DFT results

| compound | space group | method | nearest neighbours (Ga–S) [Å] | nearest neighbours (Zn–S) [Å] | nearest neighbours (Cd–S) [Å] |
|---|---|---|---|---|---|
| CdZnGa4S8 | P-4 | r2SCAN | 2.28 | 2.37 | 2.51 |